Computed values

When Sr$_2$IrNi (space group No. 160) is calculated with r2SCAN+rVV10, the formation energy from the elements is -0.17 eV per atom.
We ran hybrid DFT (HSE06) on MgPb2SSe2 (space group P3m1) (remark: doubtful: it includes the strain energy of another functional's geometry) and found that its formation energy from the elements is -0.83 eV per atom.
We ran MACE-MPA-0 (machine-learned potential) on MgZnSn2As4 (space group I-4) and found that its formation energy from the elements is -0.25 eV per atom.
We ran DFT (PBEsol) on GaAl$_4$Sb$_2$N$_3$ (space group No. 5) and found that its V/N is 16.2 Å³/atom.